First-principles data

crystal & symmetry & case & theory & result \\
\hline
Ti$_{2}$Mn$_{2}$Ni$_{2}$GaAl & P-4m2 & - & DFT (r2SCAN) & Hill-averaged shear modulus G$_{H}$ 113.3 GPa; E$_{Hill}$ 283.3 GPa; single-crystal elastic constant C11 344.9 GPa; single-crystal elastic constant C12 100.6 GPa; single-crystal elastic constant C13 121.4 GPa; single-crystal elastic constant C33 324.4 GPa \\
Ti$_{3}$V$_{2}$Mn$_{3}$ & Immm & - & MACE-MPA-0 (machine-learned potential) & Hill-averaged shear modulus G$_{H}$ 62.33 GPa; E$_{Hill}$ 167.1 GPa; polycrystalline Poisson's ratio ν (Hill average) 0.340; longitudinal wave speed c$_{L}$ in a polycrystal 6.344 km/s; isotropic aggregate V$_{S}$ 3.122 km/s; θ$_{D}$^el 440.3 K \\
SrYMg4Co2 & Amm2 & - & MACE-MPA-0 (machine-learned potential) & Hill-averaged shear modulus G$_{H}$ 21.66 GPa; E$_{Hill}$ 55.65 GPa; polycrystalline Poisson's ratio ν (Hill average) 0.284; longitudinal wave speed c$_{L}$ in a polycrystal 4.451 km/s; isotropic aggregate V$_{S}$ 2.443 km/s; θ$_{D}$^el 287.7 K \\
Sr$_{3}$GeH$_{2}$ & Cmcm & - & PET-OMat-S (machine-learned potential) & Hill-averaged shear modulus G$_{H}$ 18.68 GPa; E$_{Hill}$ 45.79 GPa; polycrystalline Poisson's ratio ν (Hill average) 0.226; longitudinal wave speed c$_{L}$ in a polycrystal 3.819 km/s; isotropic aggregate V$_{S}$ 2.273 km/s; θ$_{D}$^el 253.4 K \\
TiPtGe & P4/nmm & - & PET-OMAD-S (machine-learned potential) & Hill-averaged shear modulus G$_{H}$ 39.18 GPa; E$_{Hill}$ 107.3 GPa; single-crystal elastic constant C11 185.7 GPa; single-crystal elastic constant C12 132.0 GPa; single-crystal elastic constant C13 106.7 GPa; single-crystal elastic constant C33 178.3 GPa \\
BiSF & P4/nmm & - & AM05 & Hill-averaged shear modulus G$_{H}$ 37.41 GPa; E$_{Hill}$ 100.1 GPa; single-crystal elastic constant C11 154.9 GPa; single-crystal elastic constant C12 74.27 GPa; single-crystal elastic constant C13 75.80 GPa \\
Ga$_{4}$BP$_{5}$ & I-4m2 & - & MACE-MPA-0 (machine-learned potential) & Hill-averaged shear modulus G$_{H}$ 42.99 GPa; E$_{Hill}$ 110.7 GPa; single-crystal elastic constant C11 142.5 GPa; single-crystal elastic constant C12 40.07 GPa; single-crystal elastic constant C13 69.46 GPa; single-crystal elastic constant C33 139.2 GPa \\
Nb$_{5}$Mo$_{3}$ & P4/mmm & - & PET-MAD-S 1.6 (machine-learned potential) & Hill-averaged shear modulus G$_{H}$ 53.08 GPa; E$_{Hill}$ 140.9 GPa; single-crystal elastic constant C11 251.9 GPa; single-crystal elastic constant C12 80.18 GPa; single-crystal elastic constant C13 85.14 GPa; single-crystal elastic constant C33 223.4 GPa \\
YNbNi2Sn2 & R3m & - & MACE-MPA-0 (machine-learned potential) & Hill-averaged shear modulus G$_{H}$ 60.34 GPa; E$_{Hill}$ 154.4 GPa; single-crystal elastic constant C11 200.0 GPa; single-crystal elastic constant C12 75.41 GPa; single-crystal elastic constant C13 78.88 GPa; single-crystal elastic constant C33 185.4 GPa \\
IrAlO$_{4}$ & Pmmn & - & MACE-MPA-0 (machine-learned potential) & Hill-averaged shear modulus G$_{H}$ 85.83 GPa; E$_{Hill}$ 224.4 GPa; highest Γ-point phonon frequency of the simulation cell 657.2 cm-1; ΔE vs. I41md order -7.181 meV/atom; polycrystalline Poisson's ratio ν (Hill average) 0.307; longitudinal wave speed c$_{L}$ in a polycrystal 6.311 km/s \\
C13P2 & R-3m & - & PET-MAD-S 1.6 (machine-learned potential) & Hill-averaged shear modulus G$_{H}$ 284.7 GPa; E$_{Hill}$ 674.4 GPa; single-crystal elastic constant C11 768.5 GPa; single-crystal elastic constant C12 203.0 GPa; single-crystal elastic constant C13 43.94 GPa; single-crystal elastic constant C33 1095 GPa \\
Fe3Pd3Ni2 & Pmmm & - & EAM (force field) & Hill-averaged shear modulus G$_{H}$ 48.76 GPa; E$_{Hill}$ 132.7 GPa; polycrystalline Poisson's ratio ν (Hill average) 0.361; longitudinal wave speed c$_{L}$ in a polycrystal 4.790 km/s; isotropic aggregate V$_{S}$ 2.236 km/s; θ$_{D}$^el 319.9 K \\
Pd$_{6}$PbSb & C2/m & C2/m site ordering & MACE-MPA-0 (machine-learned potential) & Hill-averaged shear modulus G$_{H}$ 39.73 GPa; E$_{Hill}$ 108.7 GPa; highest Γ-point phonon frequency of the simulation cell 170.6 cm-1; ΔE vs. P4/mmm order -1.773 meV/atom; polycrystalline Poisson's ratio ν (Hill average) 0.368; longitudinal wave speed c$_{L}$ in a polycrystal 4.041 km/s \\
Eu$_{3}$TiPt$_{4}$ & P4/mmm & - & PET-OMat-S (machine-learned potential) & Hill-averaged shear modulus G$_{H}$ 26.68 GPa; E$_{Hill}$ 72.97 GPa; single-crystal elastic constant C11 112.3 GPa; single-crystal elastic constant C12 82.22 GPa; single-crystal elastic constant C13 75.08 GPa; single-crystal elastic constant C33 140.4 GPa \\
Al$_{3}$Ga$_{3}$P$_{2}$As$_{4}$ & P3m1 & - & PET-MAD-S 1.6 (machine-learned potential) & Hill-averaged shear modulus G$_{H}$ 42.99 GPa; E$_{Hill}$ 107.4 GPa; single-crystal elastic constant C11 133.8 GPa; single-crystal elastic constant C12 47.54 GPa; single-crystal elastic constant C13 30.31 GPa; single-crystal elastic constant C33 157.5 GPa \\
Au2ZnSiSe2Te2 & C2 & - & DFT (PBEsol) & Hill-averaged shear modulus G$_{H}$ 14.30 GPa; E$_{Hill}$ 38.32 GPa; polycrystalline Poisson's ratio ν (Hill average) 0.339; longitudinal wave speed c$_{L}$ in a polycrystal 2.850 km/s; isotropic aggregate V$_{S}$ 1.405 km/s \\